Simulation summary

With optB88-vdW//rev-vdW-DF2, we obtain for SiHI2 adsorbed on Si-terminated CoSi2(111) precovered with 2.7 Me-amd per nm² (1.49 nm² cell, Me-amd: N,N'-dimethylacetamidinate) (remark: the same calculation in rev-vdW-DF2 missed its lab check on clean surfaces; the layer rearranges into a higher form than its reference, and a lower one may exist; the layer has a lower arrangement that the search missed) a formation energy w.r.t. HI(g) + SiH4(g) + H2(g) of -2.78 eV. With rev-vdW-DF2, we obtain for surface-bound Al(N(CH3)2)Cl on the aluminum/ruthenium-terminated (110) facet of RuAl (remark: this method missed its lab check) a ΔE_form, energy zero set by solid Al and CH4, NH3, HCl and H2 gases of -1.65 eV. With HSE06, we obtain for an O vacancy in amorphous Sn-Zn oxide (Sn:Zn = 1:1) (mean over sites, Fermi level at the conduction band minimum, against ½O2) (remark: a learned potential made the glass; not checked against measurements) a charged-state formation energy (q = +2) of 3.14 eV. Calculations on H adatom on Si-terminated tetragonal MoSi2(112) at an H precoverage of 7.3 nm⁻² (simulation cell of 1.65 nm² in the surface plane) with rev-vdW-DF2 (remark: this method missed its lab check on clean surfaces) yield a H2(g)-referenced formation energy of -0.29 eV. With r2SCAN, we obtain for nitrogen on the oxygen site near the interface of a-HfO2 on a-SiO2 (1.3 Å into the amorphous HfO2 from interface 1, at a site bonded to 3 Hf, Fermi level at the VBM of amorphous HfO2, against N2 molecules and O2 molecules) (remark: one site in one model; includes a wider rearrangement of the stack; not checked against measurements) a ΔHf (q = +2) of 2.47 eV. Calculations on a Ge vacancy near the interface of SiO2 on relaxed Si0.25Ge0.75(001) (6.1 Å into the Si0.25Ge0.75 from interface 2, at a site bonded to 3 Ge + 1 Si, Fermi level at the VBM of Si0.25Ge0.75, against Ge) with HSE06 (remark: one site in one model; a nearby site is lower; a lower state of another sort isn't counted; not checked against measurements) yield a ΔHf (q = -2) of 4.35 eV. With DD-PBE0, we obtain for interstitial hydrogen in amorphous indium silicon oxide (In:Si = 5:1) (site-averaged, EF at the CBM, relative to ½H2) (remark: a learned potential made the glass; not checked against measurements) a charged-state formation energy (q = +1) of -0.62 eV and a formation energy E_form at net charge -1, using only hydride-type structures at net charge -1 of 0.79 eV. With rev-vdW-DF2, we obtain for SiH3* on Si-terminated C54-TiSi2(111) precovered by I* at 6.6 nm⁻² (simulation cell of 1.36 nm² in the surface plane) (remark: this method missed its lab check on clean surfaces; the surface itself rearranges) an E_f (vs. SiH4(g), H2(g)) of 0.07 eV and a change in E_ads with respect to the pristine surface (positive = less strongly bound) of 0.47 eV. With r2SCAN, we obtain for missing O atom near the interface of amorphous La2O3 with amorphous SiO2 (d = 6.1 Å into a-La2O3 from interface 1, 4 La nearest neighbors, EF − EV(a-La2O3) = 0, O2-molecule chemical potential) (remark: one site in one model; a lower electronic state wasn't relaxed; includes a wider rearrangement of the stack; not checked against measurements) a ΔHf (q = 0) of 6.15 eV. Calculations on Ir(cod) adsorbed on Ir(100) (cod: 1,5-cyclooctadiene) with r2SCAN+rVV10//rev-vdW-DF2 (remark: the same calculation in rev-vdW-DF2 missed its lab check) yield a formation energy w.r.t. Ir(s) + CH4(g) + H2(g) of 6.38 eV. Calculations on cyclo[CH2CHCHCHCHCH] on Ru(0001) at a preadsorbed Cl coverage of 5.9 nm⁻² (simulation cell of 1.02 nm² in the surface plane) with r2SCAN+rVV10//rev-vdW-DF2 (remark: the same calculation in rev-vdW-DF2 missed its lab check on clean surfaces) yield an E_f (vs. CH4(g), H2(g)) of 6.08 eV and a change in E_ads with respect to the pristine surface (positive = less strongly bound) of 1.67 eV. With r2SCAN+rVV10//rev-vdW-DF2, we obtain for CHC* on Al-terminated Ni2Al3(10-11) (remark: the same calculation in rev-vdW-DF2 missed its lab check) an E_f (vs. CH4(g), H2(g)) of 2.93 eV. With rev-vdW-DF2, we obtain for CH3CH2CH on Rh(100) (remark: this method missed its lab check) an E_f (vs. CH4(g), H2(g)) of 1.54 eV. With HSE06, we obtain for interstitial Zn near a-SiO2 on a-InGaZnO4, model 2 (0.7 Å into the amorphous SiO2 from interface 1, bonded to 4 O at charge +2, bonded to 4 O at charge 0, Fermi level at the VBM of amorphous InGaZnO4, against hcp Zn) (remark: one site in one model; includes a wider rearrangement of the stack; not converged with the cell's size; a hybrid's energy for a metal is a doubtful reference; not checked against measurements) a ΔHf (q = +2) of -4.86 eV. With r2SCAN, we obtain for O_i in a melt-quenched a-InGaZnO4 model, dT/dt = -3 K/ps during the quench (at a site where it rests at charge 0 as a peroxide ion, with O bonded to In at 2.19 Å, In at 2.22 Å, Zn at 2.26 Å, and O bonded to Ga at 2.10 Å, Zn at 2.11 Å, Fermi level at the conduction band minimum, against ½O2) (remark: a learned potential made the glass; not checked against measurements, and a related check on crystals missed; one site in one model) a charged-state formation energy (q = -2) of -1.07 eV. With optB88-vdW//rev-vdW-DF2, we obtain for Ti(CH3CH(CH3)O)3(CH3C(CH3)O) adsorbed on Si/Ti-terminated Ti5Si3(0001) (remark: the same calculation in rev-vdW-DF2 missed its lab check; the program warned about an electronic state) a formation energy relative to Ti(s), CH4(g), H2O(g) and H2(g) of 0.66 eV. Calculations on an Al vacancy near the interface of pseudomorphic Al0.5Ga0.5N on GaN(0001) (3.5 Å into the Al0.5Ga0.5N from interface 2, the N face, (000-1), of GaN against Al0.5Ga0.5N, at a site bonded to 4 N, Fermi level at the VBM of GaN, against fcc Al) with HISS (remark: one site in one model; the defect moves or rebonds away from this site; a hybrid's energy for a metal is a doubtful reference; not checked against measurements) yield a ΔHf (q = +2) of 8.46 eV. With HSE06, we obtain for interstitial O atom in the vicinity of the a-ZrO2/a-Al2O3 interface (0.2 Å into the amorphous Al2O3 from interface 2, bonded to 1 Al + 1 O + 2 Zr at charge 0, bonded to 2 Al + 1 Zr at charge -2, Fermi level at the VBM of amorphous ZrO2, against O2 molecules) (remark: one site in one model; not checked against measurements) a ΔHf (q = 0) of 0.74 eV and a ΔHf (q = -1) of 3.16 eV. Calculations on Mo on Al's site near the interface of amorphous Al2O3 on monolayer MoS2 (2.3 Å into the amorphous Al2O3 from interface 1, at a site bonded to 4 O, Fermi level at the VBM of monolayer MoS2, against bcc Mo and fcc Al) with HISS (remark: one site in one model; a hybrid's energy for a metal is a doubtful reference; not checked against measurements) yield a ΔHf (q = +1) of 2.69 eV and a ΔHf (q = 0) of 5.15 eV. Calculations on an extra carbon atom in an interstitial position near the Al2O3/SiC(0001) boundary (4H polytype) (0.7 Å into the amorphous Al2O3 from interface 1, the Si face, (0001), of 4H-SiC against Al2O3, bonded to 1 C + 3 Si at charge +2, bonded to 4 Si at charge -2, Fermi level at the VBM of 4H-SiC, against graphite) with HSE06 (remark: one site in one model; the defect moves or rebonds away from this site; not checked against measurements) yield a ΔHf (q = 0) of 4.82 eV. Calculations on interstitial H in the HfSiO4/Si(001) interface region (0.1 Å into the Si from interface 1, the upper (001) face of Si against HfSiO4, bonded to 1 O at charge +1, bonded to 1 Si at charge -1, Fermi level at the VBM of Si, against H2 molecules) with HISS (remark: one site in one model; its rebonding leaves an atom further out short of a bond; not checked against measurements) yield a ΔHf (q = 0) of 1.38 eV. Calculations on a Ga-site vacancy close to the SiO2/GaN(1-100) interface (1.5 Å into the GaN from interface 2, at a site bonded to 4 N, Fermi level at the VBM of GaN, against α-Ga) with r2SCAN (remark: one site in one model; not converged with the cell's size; not checked against measurements) yield a ΔHf (q = -3) of 11.51 eV. Calculations on CH3CC adsorbed on Si-terminated RhSi(011) (MnP type, axes b < a < c) carrying 15.2 preadsorbed Si per nm² (simulation cell of 1.58 nm² in the surface plane) with rev-vdW-DF2 (remark: this method missed its lab check on clean surfaces) yield an E_f (vs. CH4(g), H2(g)) of 3.32 eV and a change in E_ads with respect to the pristine surface (positive = less strongly bound) of -0.32 eV. With rev-vdW-DF2, we obtain for atomic N on TaSi2(10-12), Si termination, precovered by 7.9 Si per nm² (simulation cell of 1.53 nm² in the surface plane) (remark: this method missed its lab check on clean surfaces; the surface itself rearranges) an E_f (vs. NH3(g), H2(g)) of -0.17 eV and a change in E_ads with respect to the pristine surface (positive = less strongly bound) of 0.37 eV. Calculations on atomic Al adsorbed on Al/Ni-terminated NiAl(110) precovered with 5.3 Al(CH3) per nm² (simulation cell of 0.94 nm² in the surface plane) with rev-vdW-DF2 (remark: this method missed its lab check on clean surfaces) yield an E_f vs. bulk Al of 0.07 eV and a change in E_ads with respect to the pristine surface (positive = less strongly bound) of -0.11 eV. Calculations on V_O near the interface of an amorphous Al2O3 layer on bixbyite In2O3(001) (4.0 Å into the amorphous Al2O3 from interface 1, at a site bonded to 3 Al, Fermi level at the VBM of bixbyite In2O3, against O2 molecules) with r2SCAN (remark: one site in one model; includes a wider rearrangement of the stack; not converged with the cell's size; a lower structure may be missing; not checked against measurements) yield a ΔHf (q = +2) of 0.31 eV. With optB88-vdW//rev-vdW-DF2, we obtain for SiCl2SiCl3 adsorbed on the Si-terminated HfSi(210) surface (b < c < a) (remark: the same calculation in rev-vdW-DF2 missed its lab check; some starts fell apart, so it may be short-lived) a formation energy w.r.t. HCl(g) + SiH4(g) + H2(g) of -6.52 eV. Calculations on O_i near the interfaces of ZrO2 with a SiO2 interlayer on Si(001) (0.2 Å into the amorphous SiO2 from interface 3, the second interface of SiO2 with ZrO2, bonded to 1 O + 2 Zr at charge 0, bonded to 2 Zr at charge -2, Fermi level at the VBM of Si, against O2 molecules) with r2SCAN (remark: one site in one model; not checked against measurements) yield a ΔHf (q = 0) of 0.86 eV. Calculations on near-interface C interstitial in nitrided SiO2/4H-SiC on the polar faces (0.6 Å into the amorphous SiO2 from interface 2, the C face, (000-1), of 4H-SiC against nitrided SiO2, bonded to 1 C + 3 Si at charge +2, bonded to 1 C + 2 Si at charge -4, Fermi level at the VBM of 4H-SiC, against graphite) with HSE06 (remark: one site in one model; includes a wider rearrangement of the stack; not checked against measurements) yield a ΔHf (q = 0) of 2.22 eV. With r2SCAN+rVV10//rev-vdW-DF2, we obtain for monatomic hydrogen adsorbed on the (110) facet of IrAl terminated by both Al and Ir after uptake of 4.9 iodine adatoms per square nanometer (simulation cell of 1.02 nm² in the surface plane) (remark: the same calculation in rev-vdW-DF2 missed its lab check on clean surfaces) a H2(g)-referenced formation energy of -0.35 eV and a change in E_ads with respect to the pristine surface (positive = less strongly bound) of 0.39 eV. With r2SCAN, we obtain for nitrogen on the oxygen site near the interface of a-HfO2 on a-InGaZn4O7 (0.7 Å into the amorphous HfO2 from interface 2, at a site bonded to 3 Hf, Fermi level at the VBM of amorphous InGaZn4O7, against N2 molecules and O2 molecules) (remark: one site in one model; not checked against measurements) a ΔHf (q = 0) of 5.24 eV and a ΔHf (q = -1) of 6.50 eV. With HSE06, we obtain for interstitial O near the interface of SiO2 on Si(001) (model 2) (0.0 Å into the Si from interface 1, bonded to 2 Si at charge 0, Fermi level at the VBM of Si, against O2 molecules) (remark: one site in one model; the defect moves or rebonds away from this site; not checked against measurements) a ΔHf (q = 0) of -4.45 eV.